DFT results

crystal & system & method & E$_{sol}$(Y_Hf) [eV] & enthalpy of solution of Y substituting for Hf at the solubility limit [eV] & change in supercell volume on replacing one hafnium atom with yttrium [Å^3] & solute–vacancy binding energy of Y substituting for Hf [eV] \\
\hline
FeB-type HfSi & dilute limit of Y doping & r2SCAN meta-GGA & -1.20 & 0.60 & 7.9 & 0.06 \\